We ran r²SCAN+rVV10 on a free-standing (110) film of 6 cation layers cut from tetragonal (P42/nmc) HfO2 (indexed on a 3.6 × 3.6 × 5.2 Å cell, 2×1 cell, bare, held to its symmetry) (remark: not checked against measurements; keeps its phase only while its symmetry is held) and found that its surface stress f along the 10.08 Å cell axis (f > 0 for tension) is 4.39 N/m, its surface stress σ$_s$ perpendicular to the 10.08 Å cell vector (negative if compressive) is 6.74 N/m and its magnitude of the surface shear stress along the 10.08 Å cell edge is 0.02 N/m.
We ran r²SCAN+rVV10 on a free-standing (100) film of 6 cation layers cut from polar orthorhombic (Pca21) Hf0.5Zr0.5O2 (polar axis c, Hf and Zr in alternate planes, 2×1 cell, bare) (remark: not checked against measurements) and found that its surface stress f along the 10.08 Å cell axis (f > 0 for tension) is -0.86 N/m, its surface stress σ$_s$ perpendicular to the 10.08 Å cell vector (negative if compressive) is -1.22 N/m and its magnitude of the surface shear stress along the 10.08 Å cell edge is 2.98 N/m.